Formula  Symmetry  Case  Method  Remark  Result
BiSb2Te4  R-3m, No. 166  freestanding sheet, 1 ML  BEEF-vdW  -  heat of formation -0.06 eV/atom
BaBiSbB2O7  R3  -  PBEsol+D3(BJ)  -  heat of formation -2.23 eV/atom
SnGe8Si3  Pm, No. 6  neutral Ge vacancy (site 5 of 8), simulation box of 24 atoms  DFT (r2SCAN)  doubtful: a label or description may not fit the structure that was computed  mean outward displacement of first-shell atoms from the defect site -0.610 Å
Cu2HgSiSe2Te2  C2, No. 5  Se-site As, 1 of 8 replaced  DFT-LDA  doubtful: it includes the strain energy of another functional's geometry  ΔE_sub 0.83 eV